First-principles data

- amorphous SiO2 with 4.1 OH per nm², reaction [C5H13O2Si]* + Mo(CO)6 → [C5H13O2Si]Mo(CO)5* + CO at a full inhibitor layer of trimethoxy(propyl)silane (bound by Si(nPr)(OMe)3 + H* → SiC5H13O2* + CH4O; 2.8 per nm²), less one molecule per cell,, 1.45 nm² cell: r2SCAN+rVV10 (remark: one patch of a glass that a learned potential made; the slab has a lower form) Bader charge of the reacting O atom at the transition state -1.42 e, Bader charge of the reacting Mo atom at the transition state 1.45 e, Bader charge of the reacting C atom at the transition state 1.13 e